β-Si<sub>3</sub>N<sub>4</sub>, substitutional osmium on the silicon site, net spin 0 μB at charge 0 and 1 μB at charge -1
functional: DFT-r2SCAN
remark: such values missed their lab check
relaxation energy (charge 0, from the geometry of charge -1): 0.80 eV
Huang Rhys factor (charge 0, from the geometry of charge -1): 19
effective phonon energy (charge 0, along the 0/-1 configuration coordinate): 33 meV
relaxation energy (charge -1, from the geometry of charge 0): 0.77 eV
Huang Rhys factor (charge -1, from the geometry of charge 0): 19
effective phonon energy (charge -1, along the 0/-1 configuration coordinate): 33 meV

monoclinic HfO2 [P21/c], interstitial F next to interstitial H, net spin 1 μB at charge -1 and 0 μB at charge -2, in a metastable form at charge -2
functional: DD-r2SCAN
remark: one charge is never the lowest (negative U); the pair isn't bound at some charges; such values missed their lab check
relaxation energy (charge -1, from the geometry of charge -2): 0.81 eV
Huang Rhys factor (charge -1, from the geometry of charge -2): 22
effective phonon energy (charge -1, along the -1/-2 configuration coordinate): 28 meV
relaxation energy (charge -2, from the geometry of charge -1): 0.61 eV
Huang Rhys factor (charge -2, from the geometry of charge -1): 15
effective phonon energy (charge -2, along the -1/-2 configuration coordinate): 27 meV

monoclinic indium gallium zinc oxide InGaZnO<sub>4</sub> [P2/m], substitutional nitrogen on the oxygen site, with its cations ordered, on the O site with 3 In + 1 Zn neighbours at a mean 2.12 Å, net spin 1 μB at charge +4 and 2 μB at charge +3, in a metastable form at charge +3
functional: DFT-r2SCAN
remark: it has rearranged away from the named sites; one charge is never the lowest (negative U); an unsure charge correction; from an extrapolated curve; such values missed their lab check
relaxation energy (charge +3, from the geometry of charge +4): 0.64 eV
Huang Rhys factor (charge +3, from the geometry of charge +4): 30

low quartz (SiO<sub>2</sub>), oxygen vacancy, net spin 0 μB at charge 0 and 1 μB at charge -1
functional: DFT-HSE06
remark: the same atoms are lower as another defect; such values missed their lab check
relaxation energy (charge 0, from the geometry of charge -1): 1.93 eV
Huang Rhys factor (charge 0, from the geometry of charge -1): 62
effective phonon energy (charge 0, along the 0/-1 configuration coordinate): 27 meV
effective phonon energy (charge -1, along the 0/-1 configuration coordinate): 29 meV
emission width at 0 K (hole capture at charge -1): 0.67 eV

4H-SiC [P63mc], F on C's site, on the quasi-cubic site of C, net spin 0 μB at charge +1 and 1 μB at charge 0
functional: DFT-r2SCAN
remark: from an extrapolated curve; such values missed their lab check
relaxation energy (charge 0, from the geometry of charge +1): 0.50 eV
Huang Rhys factor (charge 0, from the geometry of charge +1): 12

hafnon (HfSiO<sub>4</sub>), substitutional phosphorus on the silicon site, net spin 1 μB at charge 0 and 0 μB at charge -1
functional: HISS
remark: one charge is never the lowest (negative U); it has rearranged away from the named sites; such values missed their lab check
relaxation energy (charge 0, from the geometry of charge -1): 3.28 eV
relaxation energy (charge -1, from the geometry of charge 0): 2.59 eV

diamond cubic Si [Fd-3m], interstitial Cl, net spin 0 μB at charge +1 and 1 μB at charge 0
functional: DFT-r2SCAN
remark: depends on the cell's size; such values missed their lab check
relaxation energy (charge +1, from the geometry of charge 0): 0.02 eV
Huang Rhys factor (charge +1, from the geometry of charge 0): 0.84
effective phonon energy (charge +1, along the +1/0 configuration coordinate): 28 meV
relaxation energy (charge 0, from the geometry of charge +1): 0.02 eV
Huang Rhys factor (charge 0, from the geometry of charge +1): 0.74
effective phonon energy (charge 0, along the +1/0 configuration coordinate): 24 meV

monoclinic Ga<sub>2</sub>O<sub>3</sub>, gallium vacancy, on the Ga site with 4 O neighbours at a mean 1.84 Å, net spin 1 μB at charge -2 and 0 μB at charge -3, in a metastable form at charge -2
functional: DD-r2SCAN
remark: one charge is never the lowest (negative U); such values missed their lab check
relaxation energy (charge -2, from the geometry of charge -3): 1.24 eV
Huang Rhys factor (charge -2, from the geometry of charge -3): 35
effective phonon energy (charge -2, along the -2/-3 configuration coordinate): 30 meV
relaxation energy (charge -3, from the geometry of charge -2): 1.52 eV
Huang Rhys factor (charge -3, from the geometry of charge -2): 38
effective phonon energy (charge -3, along the -2/-3 configuration coordinate): 36 meV

wurtzite GaN [P6<sub>3</sub>mc], substitutional lead on the gallium site, net spin 1 μB at charge 0 and 0 μB at charge -1
functional: HISS
remark: such values missed their lab check
relaxation energy (charge 0, from the geometry of charge -1): 0.77 eV
Huang Rhys factor (charge 0, from the geometry of charge -1): 15
effective phonon energy (charge 0, along the 0/-1 configuration coordinate): 46 meV
relaxation energy (charge -1, from the geometry of charge 0): 0.70 eV
Huang Rhys factor (charge -1, from the geometry of charge 0): 15
effective phonon energy (charge -1, along the 0/-1 configuration coordinate): 41 meV

diamond-cubic Ge, substitutional titanium impurity, net spin 1 μB at charge -1 and 2 μB at charge -2, in a metastable form at charge -1
functional: DFT-r2SCAN
remark: it has rearranged away from the named sites; a lower state was found; one charge would lose its carrier to a band; this level is far from its measurements; such values missed their lab check
relaxation energy (charge -1, from the geometry of charge -2): 0.05 eV
Huang Rhys factor (charge -1, from the geometry of charge -2): 4.7
effective phonon energy (charge -1, along the -1/-2 configuration coordinate): 12 meV
relaxation energy (charge -2, from the geometry of charge -1): 0.04 eV
Huang Rhys factor (charge -2, from the geometry of charge -1): 4.2
effective phonon energy (charge -2, along the -1/-2 configuration coordinate): 11 meV

C [Fd-3m], Hg on C's site, net spin 2 μB at charge 0 and 1 μB at charge -1
functional: DFT-HSE06
remark: the spin is unsure; such values missed their lab check
relaxation energy (charge 0, from the geometry of charge -1): 0.14 eV
Huang Rhys factor (charge 0, from the geometry of charge -1): 3.7
effective phonon energy (charge 0, along the 0/-1 configuration coordinate): 37 meV
relaxation energy (charge -1, from the geometry of charge 0): 0.13 eV
Huang Rhys factor (charge -1, from the geometry of charge 0): 3.6
effective phonon energy (charge -1, along the 0/-1 configuration coordinate): 38 meV

rutile GeO2 [P42/mnm], Ti on Ge's site, net spin 0 μB at charge 0 and 1 μB at charge -1
functional: DD-r2SCAN
remark: such values missed their lab check
relaxation energy (charge 0, from the geometry of charge -1): 0.91 eV
Huang Rhys factor (charge 0, from the geometry of charge -1): 12
effective phonon energy (charge 0, along the 0/-1 configuration coordinate): 72 meV
relaxation energy (charge -1, from the geometry of charge 0): 0.90 eV
Huang Rhys factor (charge -1, from the geometry of charge 0): 12
effective phonon energy (charge -1, along the 0/-1 configuration coordinate): 71 meV

hexagonal La2O3 [P-3m1], Zr on La's site, net spin 0 μB at charge +1 and 1 μB at charge 0, in a metastable form at charge +1
functional: DFT-HSE06
remark: from an extrapolated curve; such values missed their lab check
relaxation energy (charge 0, from the geometry of charge +1): 0.98 eV
Huang Rhys factor (charge 0, from the geometry of charge +1): 30

alpha-Al<sub>2</sub>O<sub>3</sub>, substitutional ruthenium on the aluminum site, net spin 0 μB at charge -1 and 1 μB at charge -2
functional: DFT-r2SCAN
remark: one charge is never the lowest (negative U); from an extrapolated curve; such values missed their lab check
relaxation energy (charge -2, from the geometry of charge -1): 1.59 eV
Huang Rhys factor (charge -2, from the geometry of charge -1): 25

monoclinic ZrO<sub>2</sub>, substitutional rhenium on the zirconium site, net spin 1 μB at charge -4 and 0 μB at charge -5
functional: HISS
remark: one charge is never the lowest (negative U); an unsure charge correction; such values missed their lab check
relaxation energy (charge -4, from the geometry of charge -5): 0.84 eV
Huang Rhys factor (charge -4, from the geometry of charge -5): 19
effective phonon energy (charge -4, along the -4/-5 configuration coordinate): 35 meV
relaxation energy (charge -5, from the geometry of charge -4): 0.79 eV
Huang Rhys factor (charge -5, from the geometry of charge -4): 18
effective phonon energy (charge -5, along the -4/-5 configuration coordinate): 35 meV

bixbyite In2O3 [Ia-3], vacancy of In, on the In site with 6 O neighbours at a mean 2.19 Å, net spin 1 μB at charge 0 and 0 μB at charge -1
functional: DD-r2SCAN
remark: one charge is never the lowest (negative U); such values missed their lab check
relaxation energy (charge 0, from the geometry of charge -1): 1.50 eV
Huang Rhys factor (charge 0, from the geometry of charge -1): 43
effective phonon energy (charge 0, along the 0/-1 configuration coordinate): 32 meV
relaxation energy (charge -1, from the geometry of charge 0): 1.55 eV
Huang Rhys factor (charge -1, from the geometry of charge 0): 46
effective phonon energy (charge -1, along the 0/-1 configuration coordinate): 31 meV

MgO [Fm-3m], S on O's site, net spin 0 μB at charge +2 and 1 μB at charge +1
functional: HISS
remark: a lower electronic state was found; such values missed their lab check
relaxation energy (charge +2, from the geometry of charge +1): 2.21 eV
relaxation energy (charge +1, from the geometry of charge +2): 3.80 eV